DFT results

According to r²SCAN, Sc8FeCo2 in #12 has a largest on-site spin moment (sphere-integrated) of 1.31 μ_B.

According to r2SCAN+rVV10, SrPtBi2 in Cmcm has a Vzz(Sr) of -0.41 ×10²¹ V/m², an EFG asymmetry parameter η at the Sr site of 0.51, a magnitude of the Sr quadrupole coupling constant of 3.02 MHz and a highest-frequency Sr NQR line of 0.493 MHz.